Calculated properties

Crystal, Space group, Case, Method, Remark, Result
MnPt14Pd, "P4/mmm, #123", "neutral V_Pt (site 4 of 5), 32-atom cell", r2SCAN, doubtful, cell spin magnetic moment 10.09 μ_B
BaCuZn2, "R-3m, #166", "(11-20) facet, 4.3 Å film", HSE06, -, calculated band-gap energy 0.00 eV